{"formula": "Pca2_1 HfO2 (011) slab in vacuum (8 cation layers)", "case": "polar c axis, coverage of 3 HF per 37 Å² on each face", "xc": "r2SCAN+rVV10", "remark": "not checked against measurements", "spacing between cation layers 1 and 2 (counted from the polarization's positive face) [Å]": 1.657, "spacing between cation layers 2 and 3 (counted from the polarization's positive face) [Å]": 1.821, "spacing between cation layers 3 and 4 (counted from the polarization's positive face) [Å]": 1.789, "spacing between cation layers 4 and 5 (counted from the polarization's positive face) [Å]": 1.802, "spacing between cation layers 5 and 6 (counted from the polarization's positive face) [Å]": 1.776, "spacing between cation layers 6 and 7 (counted from the polarization's positive face) [Å]": 1.789}
{"formula": "Pca2_1 Hf0.5Zr0.5O2 (010) slab in vacuum (6 cation layers)", "case": "P_s along c, interleaved Hf and Zr atomic layers, nothing adsorbed", "xc": "r2SCAN+rVV10", "remark": "not checked against measurements", "spacing between cation layers 1 and 2 (counted from the surface, mean of both faces) [Å]": 2.264, "spacing between cation layers 2 and 3 (counted from the surface, mean of both faces) [Å]": 2.703, "spacing between cation layers 3 and 4 (counted from the surface, mean of both faces) [Å]": 2.327}
{"formula": "Pca2_1 ZrO2 (101) slab in vacuum (8 cation layers)", "case": "polar c axis, coverage of 4 H2O per 37 Å² on each face", "xc": "r2SCAN+rVV10", "remark": "not checked against measurements; it may have no barrier to the lower form; only metastable", "spacing between cation layers 1 and 2 (counted from the polarization's positive face) [Å]": 1.718, "spacing between cation layers 2 and 3 (counted from the polarization's positive face) [Å]": 1.871, "spacing between cation layers 3 and 4 (counted from the polarization's positive face) [Å]": 1.858, "spacing between cation layers 4 and 5 (counted from the polarization's positive face) [Å]": 1.843, "spacing between cation layers 5 and 6 (counted from the polarization's positive face) [Å]": 1.853, "spacing between cation layers 6 and 7 (counted from the polarization's positive face) [Å]": 1.842}
{"formula": "free-standing rutile (P42/mnm) TiO2(101) slab with 5 cation layers", "case": "bare surfaces", "xc": "r2SCAN+rVV10", "remark": "not checked against measurements", "spacing between cation layers 1 and 2 (counted from the surface, mean of both faces) [Å]": 2.362, "spacing between cation layers 2 and 3 (counted from the surface, mean of both faces) [Å]": 2.520}